Calculated properties

Ag5Al6 (Immm) by TM => volume 17 Å³ per atom